hexagonal MoNi3 (space group P63/mmc, no. 194) was studied in BLYP (remark: doubtful: it includes the strain energy of another functional's geometry), where its formation energy per atom equals 0.01 eV per atom.
orthorhombic barium peroxide (space group Cmcm, no. 63) was studied in DFT-HSE06 (remark: doubtful: it relaxed to a cell whose proportions differ from the given one's by over 8%), where its formation energy per atom equals -1.87 eV per atom. Experimentally, BaO2 (I4/mmm) has a formation enthalpy of -629.7 kJ/mol (298 K).
tetragonal Cd4SbAsBr2 (space group I-4, no. 82) was studied in DFT-HSE06, where its formation energy per atom equals -0.48 eV per atom.
rhombohedral RbCd2BO3Cl2 (space group R32, no. 155) was studied in r2SCAN+D3(BJ), where its formation energy per atom equals -1.87 eV per atom.
Within DFT-HSE06, rhombohedral magnesium hafnate (space group R-3, no. 148) (remark: doubtful: two programs disagree under PBEsol) is found to have a formation energy per atom of -3.25 eV per atom.
tetragonal Cd5In2S8 (space group I-4m2, no. 119) was studied in DFT-r2SCAN, where its formation energy per atom equals -0.79 eV per atom.
Within RPA@r2SCAN, TiTaWAl (space group P4mm) is found to have a formation energy per atom of -0.21 eV per atom.
Within DFT-r2SCAN, orthorhombic Ca3GeS4 (space group Pmm2, no. 25) is found to have a formation energy per atom of -1.89 eV per atom.
Within DFT-PBEsol, LaW2Al4 (space group I4/mmm) is found to have a formation energy per atom of -0.21 eV per atom.
hexagonal Mo4GeSn3 (space group P-6m2, no. 187) was studied in rev-vdW-DF2 (remark: doubtful: it includes the strain energy of another functional's geometry), where its formation energy per atom equals 0.26 eV per atom.
tetragonal Nb2MoZn (space group P4/mmm, no. 123) was studied in AM05, where its formation energy per atom equals -0.06 eV per atom.
BaBeGeO4 (space group Cm) was studied in DFT-PBEsol, where its formation energy per atom equals -2.48 eV per atom.
orthorhombic Cs4CuAu2Ag (space group Pmm2, no. 25) was studied in r2SCAN+SOC (remark: doubtful: it includes the strain energy of another functional's geometry), where its formation energy per atom equals -0.08 eV per atom.
Within DFT-PBEsol, hexagonal V4InAlC2 (space group P-6m2, no. 187) is found to have a formation energy per atom of -0.50 eV per atom.
trigonal CuZrSe2 (space group P-3m1, no. 164) was studied in DFT-r2SCAN, where its formation energy per atom equals -0.98 eV per atom.
rhombohedral Ag2Ga3Al3 (space group R32, no. 155) was studied in DFT (LDA), where its formation energy per atom equals 0.03 eV per atom.
Within r2SCAN+SOC, rhombohedral Ca2Pt3Rh (space group R-3m, no. 166) is found to have a formation energy per atom of -0.90 eV per atom.
Within DFT-r2SCAN, spinel Sc2CdSe4 is found to have a formation energy per atom of -1.64 eV per atom.
orthorhombic In2AlBP4 (space group Amm2, no. 38) was studied in r2SCAN+D4 (remark: doubtful: it includes the strain energy of another functional's geometry), where its formation energy per atom equals -0.23 eV per atom.
Within DFT-PBEsol, LaYTa2O8 (space group P2) is found to have a formation energy per atom of -3.31 eV per atom.
triclinic Li2CaMgBr5Cl (space group P1, no. 1) was studied in DFT-PBEsol, where its formation energy per atom equals -1.84 eV per atom.
Zn3Sn (space group R-3m) was studied in PET-OMat-S (machine-learned potential), where its formation energy per atom equals 0.11 eV per atom.
Within PET-OMAD-S (machine-learned potential), tetragonal CuHg2BS4 (space group I-4, no. 82) is found to have a formation energy per atom of -0.29 eV per atom.
Within rev-vdW-DF2, orthorhombic Ti2PtAl5 (space group Cmmm, no. 65) is found to have a formation energy per atom of -0.64 eV per atom.